Computed values

- amorphous In-Ga-Zn oxide (In:Ga:Zn = 1:4:1), Ga atom (bonded to 4 O; 2.41 Å from the defect) at interstitial H (charge -1; as a hydroxyl; nearest metals Ga at 2.4 Å, In at 2.4 Å, Ga at 2.5 Å, Zn at 2.6 Å and Ga at 2.7 Å): HSE06 on r2SCAN geometries (remark: such values missed their lab check; a learned potential made the glass; metals trap two of the electrons, and in HSE06 such forms are almost never as stable as charge +1) NQCC C_Q for Ga-71 -17.1 MHz